DFT results

Ru3Pt (space group P-3m1) by DFT (r2SCAN) → enthalpy of formation 0.0 eV per atom
RbCa5Ta2Nb4O19 (space group Pmc21) by DFT (r2SCAN) → enthalpy of formation -3.1 eV per atom
Y2OsI2 (space group R-3m) by r2SCAN+rVV10 → enthalpy of formation -0.8 eV per atom
Sr2CuO2(O2) (space group P-1) by r2SCAN+U+rVV10 → enthalpy of formation -2.0 eV per atom
CsCuHfSe3 (space group P2_1/m) by hybrid DFT (HSE06) → enthalpy of formation -1.3 eV per atom
Sr2HfSe4 (space group Pbca) by r2SCAN+rVV10 → enthalpy of formation -1.9 eV per atom
Li25Zr12CN23 (space group Cm) by DFT (r2SCAN) → enthalpy of formation -1.2 eV per atom
MgHf14N14Cl14 (space group R-3) by DFT (r2SCAN) → enthalpy of formation -2.1 eV per atom
Na3TmSi2O7 (space group P6_3) by DFT (r2SCAN) → enthalpy of formation -2.9 eV per atom
Cs3YRu4Si2P2 (space group Cmcm) by r2SCAN+rVV10 → enthalpy of formation -0.7 eV per atom
Zr5In4 (space group I4/mmm) by DFT (r2SCAN) → enthalpy of formation -0.3 eV per atom
CaGaAlSi (space group P3m1) by DFT (r2SCAN) → enthalpy of formation -0.4 eV per atom
BaNbCN (space group P4/nmm) by DFT (r2SCAN) → enthalpy of formation -0.6 eV per atom
KLiO (space group P4/nmm) by hybrid DFT (HSE06) → enthalpy of formation -1.3 eV per atom
Cu2GaS3 (space group Cc) by DFT (r2SCAN) → enthalpy of formation -0.6 eV per atom
Y2Pd3Hg5Te2 (space group Amm2) by DFT (r2SCAN) → enthalpy of formation -0.6 eV per atom